Simulation summary

## bare W(110), reaction Ru(EtCp)2 → C14H17Ru* + H* (by C-H scission; Ru(EtCp)2 = bis(ethylcyclopentadienyl)ruthenium) at a full inhibitor layer of butanal (bound by butanal → C4H7O* + ½ H2; 4.0 per nm²), less one molecule per cell,, 1.48 nm² cell
optB88-vdW//r2SCAN+rVV10 results
remark: not checked against measurements
apparent barrier (transition state vs. separated reactants): -0.19 eV
E_TS − E_IS, with the adsorbed state as initial state (IS): 0.91 eV
ΔE_TS, inhibited minus uninhibited surface, each at its best site: 2.93 eV
energy of the adsorbed products relative to the separated reactants: -0.97 eV

## OH-terminated amorphous SiO2 (4.1 OH nm⁻²), reaction [C2F3O2]* + Hf(NMe2)4 → NMe2* + [C2F3O2]Hf(NMe2)3 (Hf(NMe2)4 = tetrakis(dimethylamido)hafnium) at a full inhibitor layer of CF3COOH (bound by CF3COOH + OH* → C2O2F3* + H2O; 3.4 per nm²), less one molecule per cell,, surface cell area 1.45 nm²
optB88-vdW//r2SCAN+rVV10 results
remark: not checked against measurements; a higher saddle may lie on the way; an unconfirmed saddle; one patch of a glass that a learned potential made; the slab has a lower form
apparent barrier (transition state vs. separated reactants): -0.81 eV
E_TS − E_IS, with the adsorbed state as initial state (IS): 0.19 eV

## bare (0001) face of ruthenium, reaction Ru(EtCp)(NC4H4) → C11H12NRu* + H* (by C-H scission; Ru(EtCp)(NC4H4) = (ethylcyclopentadienyl)(pyrrolyl)ruthenium) at a full inhibitor layer of butanethiol (bound by BuSH → C4H9S* + ½ H2; 5.7 per nm²), surface cell area 1.57 nm²
r2SCAN+rVV10 results
remark: not checked against measurements; from a constrained structure, not a true saddle; the inhibitors move aside, over an unknown barrier
apparent barrier (transition state vs. separated reactants): 4.82 eV
E_TS − E_IS, with the adsorbed state as initial state (IS): 5.33 eV
ΔE_TS, inhibited minus uninhibited surface, each at its best site: 8.27 eV

## OH-terminated amorphous Al2O3 (7.2 OH nm⁻²), reaction [C6H6N]* + GaMe3 → Me* + [C6H6N]GaMe2 (GaMe3 = trimethylgallium) at a full inhibitor layer of aniline (bound by aniline + OH* → C6H6N* + H2O; 4.5 per nm²), surface cell area 1.11 nm²
r2SCAN+rVV10 results
remark: not checked against measurements; from a constrained structure, not a true saddle; one patch of a glass that a learned potential made; the slab has a lower form
apparent barrier (transition state vs. separated reactants): 2.04 eV
E_TS − E_IS, with the adsorbed state as initial state (IS): 2.46 eV

## non-crystalline Si3N4 with 4.3 surface NH2 and 4.3 surface NH per square nanometer, reaction N-H* + MoO2Cl2 → N-MoO2Cl* + HCl at a full inhibitor layer of hexafluoroacetylacetone (enol) (bound by Hhfac + NH2* → C5HO2F6* + NH3; 1.7 per nm²), less one molecule per cell,, surface cell area 1.16 nm²
r2SCAN+rVV10 results
remark: not checked against measurements; from a constrained structure, not a true saddle; its edge-sharing tetrahedra may be unusually reactive; one patch of a glass that a learned potential made; the slab has a lower form
apparent barrier (transition state vs. separated reactants): -0.07 eV
E_TS − E_IS, with the adsorbed state as initial state (IS): 1.13 eV

## clean TiN(100), reaction MoF6 → MoF5* + F* at a full inhibitor layer of acetic acid (bound by AcOH → C2H3O2* + ½ H2; 5.6 per nm²), surface cell area 1.78 nm²
optB88-vdW//r2SCAN+rVV10 results
remark: not checked against measurements; from a constrained structure, not a true saddle; the inhibitors move aside, over an unknown barrier; the top may be a constrained point on the way into the layer
apparent barrier (transition state vs. separated reactants): -0.17 eV
ΔE_TS, inhibited minus uninhibited surface, each at its best site: 3.79 eV

## amorphous HfO2 with 6.7 OH per nm², reaction O-[C3H9Si]* + Hf(MeCp)2Me(OMe) → O-Hf(MeCp)2(OMe)* + [C3H9Si]Me (Hf(MeCp)2Me(OMe) = methoxo(methyl)bis(methylcyclopentadienyl)hafnium) at a full inhibitor layer of (dimethylamino)trimethylsilane (bound by SiMe3(NMe2) + H* → SiC3H9* + C2H7N; 2.5 per nm²), 1.19 nm² cell
r2SCAN+rVV10 results
remark: not checked against measurements; a higher saddle may lie on the way; a spectator ligand has slipped on or left its metal; an unconfirmed saddle; one patch of a glass that a learned potential made
apparent barrier (transition state vs. separated reactants): 2.81 eV
E_TS − E_IS, with the adsorbed state as initial state (IS): 3.63 eV

## bare Cu(111), reaction HfCp(NMe2)3 → Hf(C5H5)(NMe2)2* + NMe2* (HfCp(NMe2)3 = (cyclopentadienyl)tris(dimethylamido)hafnium) at a full inhibitor layer of butanethiol (bound by BuSH → C4H9S* + ½ H2; 6.1 per nm²), 1.48 nm² cell
rev-vdW-DF2//r2SCAN+rVV10 results
remark: not checked against measurements; a surface atom is drawn up, over an unknown barrier; from a constrained structure, not a true saddle; includes a rearrangement of the surface; the inhibitors move aside, over an unknown barrier
apparent barrier (transition state vs. separated reactants): 2.23 eV
E_TS − E_IS, with the adsorbed state as initial state (IS): 2.70 eV
ΔE_TS, inhibited minus uninhibited surface, each at its best site: 2.43 eV

## amorphous phase of As2Se3, reaction As-As + H2O → As-OH + H-As of one molecule with one As-As bond, at one 2.55 Å bond picked as typical, with the attacked As bonded to 2 Se and 1 As, and the leaving As to 2 Se and 1 As at angles of 101° and 103° to the bond
r2SCAN+rVV10 results
remark: barely checked against measurements; a learned potential made the glass; probably about 0.2 eV too low, to judge by coupled cluster on molecules; the attacked bond doesn't fully break
energy of the transition state with respect to the separated reactants (free molecule and glass): 1.87 eV
barrier to reaction from the molecule's energetically most favourable state beside the bond: 2.52 eV

## bare (110) face of molybdenum, reaction [C5H4N]* + Mo(NtBu)2(NMe2)2 → NMe2* + [C5H4N]Mo(NtBu)2(NMe2)* (Mo(NtBu)2(NMe2)2 = bis(tert-butylimido)bis(dimethylamido)molybdenum) at a full inhibitor layer of pyridine (bound by pyridine → C5H4N* + ½ H2; 4.6 per nm²), surface cell area 1.54 nm²
rev-vdW-DF2//r2SCAN+rVV10 results
remark: not checked against measurements; from a constrained structure, not a true saddle
apparent barrier (transition state vs. separated reactants): 4.63 eV
E_TS − E_IS, with the adsorbed state as initial state (IS): 5.28 eV